Simulation summary

Within r2SCAN+rVV10, an unsupported (100) nanosheet comprising 8 cationic layers of t-HfO2 (P42/nmc) (Miller indices refer to a 3.6 × 3.6 × 5.2 Å cell, 2 O per 37 Å² cell on each surface replaced by 2 F each) (remark: not checked against measurements; it may have no barrier to the lower form; only metastable) is found to have a cation interlayer distance d_1,2, counted from the surface and averaged over the two sides of the slab of 1.693 angstrom, a cation interlayer distance d_2,3, counted from the surface and averaged over the two sides of the slab of 1.811 angstrom, a cation interlayer distance d_3,4, counted from the surface and averaged over the two sides of the slab of 1.761 angstrom and a cation interlayer distance d_4,5, counted from the surface and averaged over the two sides of the slab of 1.805 angstrom.
Within r2SCAN+rVV10, a free-standing (100) film of 6 cation layers cut from monoclinic (P21/c) ZrO2 (bare) (remark: not checked against measurements) is found to have a cation interlayer distance d_1,2, counted from the surface and averaged over the two sides of the slab of 2.215 angstrom, a cation interlayer distance d_2,3, counted from the surface and averaged over the two sides of the slab of 2.810 angstrom and a cation interlayer distance d_3,4, counted from the surface and averaged over the two sides of the slab of 2.257 angstrom.
Within r2SCAN+rVV10, a free-standing (001) film of 12 cation layers cut from polar orthorhombic (Pca21) Hf0.5Zr0.5O2 (polar axis c, Hf and Zr in alternate planes, 1×2 cell, with 1 × (O²⁻ added on the positive face and O²⁻ taken off on the negative face) per 53 Å² cell) (remark: not checked against measurements) is found to have an interlayer spacing between cation layers 1 and 2 (numbered from the positively polarized surface) of 2.562 angstrom, an interlayer spacing between cation layers 2 and 3 (numbered from the positively polarized surface) of 2.498 angstrom, an interlayer spacing between cation layers 3 and 4 (numbered from the positively polarized surface) of 2.503 angstrom, an interlayer spacing between cation layers 4 and 5 (numbered from the positively polarized surface) of 2.525 angstrom, an interlayer spacing between cation layers 5 and 6 (numbered from the positively polarized surface) of 2.525 angstrom and an interlayer spacing between cation layers 6 and 7 (numbered from the positively polarized surface) of 2.527 angstrom.
Within r2SCAN+rVV10, a free-standing (100) film of 8 cation layers cut from body-centred tetragonal (P42/mnm) AlN (indices in the a, b, c = 5.3, 5.3, 3.1 Å setting, adsorbate-free) (remark: not checked against measurements) is found to have a cation interlayer distance d_1,2, counted from the surface and averaged over the two sides of the slab of 2.498 angstrom, a cation interlayer distance d_2,3, counted from the surface and averaged over the two sides of the slab of 2.609 angstrom, a cation interlayer distance d_3,4, counted from the surface and averaged over the two sides of the slab of 2.630 angstrom and a cation interlayer distance d_4,5, counted from the surface and averaged over the two sides of the slab of 2.634 angstrom.
an unsupported ultrathin film of rutile-phase GeO2 (P42/mnm) consisting of 6 cation planes parallel to (101) (2×1 slab, coverage of 2 HCl per 46 Å² on each face) was studied in r2SCAN+rVV10 (remark: not checked against measurements), where its cation interlayer distance d_1,2, counted from the surface and averaged over the two sides of the slab equals 2.386 angstrom, its cation interlayer distance d_2,3, counted from the surface and averaged over the two sides of the slab equals 2.416 angstrom and its cation interlayer distance d_3,4, counted from the surface and averaged over the two sides of the slab equals 2.405 angstrom.
a β-Ga2O3 film (C2/m phase, (010) orientation, free-standing, 10 cation layers) (ε_∥ = -2% (biaxial), both faces clean, (hkl) in the 12.2 × 3.0 × 5.8 Å setting) was studied in r2SCAN+rVV10 (remark: not checked against measurements), where its cation interlayer distance d_1,2, counted from the surface and averaged over the two sides of the slab equals 1.764 angstrom, its cation interlayer distance d_2,3, counted from the surface and averaged over the two sides of the slab equals 1.468 angstrom, its cation interlayer distance d_3,4, counted from the surface and averaged over the two sides of the slab equals 1.590 angstrom, its cation interlayer distance d_4,5, counted from the surface and averaged over the two sides of the slab equals 1.520 angstrom and its cation interlayer distance d_5,6, counted from the surface and averaged over the two sides of the slab equals 1.560 angstrom.
a free-standing (110) film of 9 cation layers cut from rock salt (Fm-3m) MgO (bare) was studied in r2SCAN+rVV10 (remark: not checked against measurements), where its cation interlayer distance d_1,2, counted from the surface and averaged over the two sides of the slab equals 1.284 angstrom, its cation interlayer distance d_2,3, counted from the surface and averaged over the two sides of the slab equals 1.575 angstrom, its cation interlayer distance d_3,4, counted from the surface and averaged over the two sides of the slab equals 1.448 angstrom and its cation interlayer distance d_4,5, counted from the surface and averaged over the two sides of the slab equals 1.490 angstrom.
a suspended 8-cation-layer-thick TiO2 membrane cut parallel to the (100) plane of anatase (I41/amd) (2×1 slab, coverage of 4 H2O per 72 Å² on each face) was studied in r2SCAN+rVV10 (remark: not checked against measurements), where its cation interlayer distance d_1,2, counted from the surface and averaged over the two sides of the slab equals 1.832 angstrom, its cation interlayer distance d_2,3, counted from the surface and averaged over the two sides of the slab equals 1.934 angstrom, its cation interlayer distance d_3,4, counted from the surface and averaged over the two sides of the slab equals 1.864 angstrom and its cation interlayer distance d_4,5, counted from the surface and averaged over the two sides of the slab equals 1.911 angstrom.
Within r2SCAN+rVV10, an unsupported 8-cation-layer slab model of the (0001) surface of α-Al2O3 (corundum, R-3c) (indexed with a = 4.8 Å, b = 4.8 Å, c = 13.0 Å, 1 × (O → NH) per 20 Å² on each surface) (remark: not checked against measurements) is found to have a cation interlayer distance d_1,2, counted from the surface and averaged over the two sides of the slab of 1.718 angstrom, a cation interlayer distance d_2,3, counted from the surface and averaged over the two sides of the slab of 2.217 angstrom, a cation interlayer distance d_3,4, counted from the surface and averaged over the two sides of the slab of 2.179 angstrom and a cation interlayer distance d_4,5, counted from the surface and averaged over the two sides of the slab of 2.151 angstrom.
Within r2SCAN+rVV10, a free-standing wurtzite (P6_3mc) ZnO(0001) slab with 5 cation layers (bare, faces named by its polarization as cut) (remark: not checked against measurements; the film left that phase as it relaxed, and what it became depends on the search) is found to have an interlayer spacing between cation layers 1 and 2 (numbered from the positively polarized surface) of 2.372 angstrom, an interlayer spacing between cation layers 2 and 3 (numbered from the positively polarized surface) of 2.417 angstrom, an interlayer spacing between cation layers 3 and 4 (numbered from the positively polarized surface) of 2.426 angstrom and an interlayer spacing between cation layers 4 and 5 (numbered from the positively polarized surface) of 2.369 angstrom.
Within r2SCAN+rVV10, a free-standing (110) film of 8 cation layers cut from cubic (fluorite, Fm-3m) CeO2 (at -2% biaxial strain, bare) (remark: not checked against measurements) is found to have a cation interlayer distance d_1,2, counted from the surface and averaged over the two sides of the slab of 1.730 angstrom, a cation interlayer distance d_2,3, counted from the surface and averaged over the two sides of the slab of 2.066 angstrom, a cation interlayer distance d_3,4, counted from the surface and averaged over the two sides of the slab of 1.914 angstrom and a cation interlayer distance d_4,5, counted from the surface and averaged over the two sides of the slab of 1.992 angstrom.